Computed values

Compound & Symmetry & Functional & Remark & Formation energy from the elements [eV atom⁻¹] \\
\hline
YLaRb$_2$O$_4$ & P2/m, no. 10 & LDA & - & -2.95 \\
Hg$_4$S$_2$SeTe & I$\bar{4}$2m, no. 121 & LDA & - & -0.21 \\
ZrNi5As & P4/mmm & AM05 & doubtful: it includes the strain energy of another functional's geometry & -0.35 \\
MgBaTe$_2$ & R3m, no. 160 & HSE06 & doubtful: it includes the strain energy of another functional's geometry & -1.41 \\
Ga$_3$BP$_4$ & P$\bar{4}$m2, no. 115 & r2SCAN & - & -0.35 \\
Al$_8$As$_7$N & F$\bar{4}$3m, no. 216 & optB86b-vdW & doubtful: it includes the strain energy of another functional's geometry & -0.48 \\
AuAg2Sn & P3m1 & HSE06 & doubtful: it includes the strain energy of another functional's geometry & 0.09 \\
ZnCaOSe & P6$_3$mc, no. 186 & HSE06 & - & -1.91 \\
Ga$_3$Mo$_3$Nb$_3$TiSc$_2$ & Cmm2, no. 35 & PBEsol & doubtful: it relaxed to a cell whose proportions differ from the given one's by over 8% & -0.29 \\
Ti4C2PS & P-6m2 & RPA@r2SCAN & - & -1.23 \\
Ni2TiAl & Fm-3m & LDA & - & -0.67 \\
Nb$_2$TeSe$_3$ & P3m1, no. 156 & vdW-DF-C09 & doubtful: it includes the strain energy of another functional's geometry & -0.76 \\
HfAsBi & P4/nmm, no. 129 & PET-MAD-S 1.6 (machine-learned potential) & - & -0.26 \\
Sr$_2$SbH & P4/nmm, no. 129 & r2SCAN & - & -1.07 \\
BaAgI5Br & P1 & r2SCAN & - & -1.00 \\
Sn3Si5GeC3 & Cm & HSE06 & - & 0.42 \\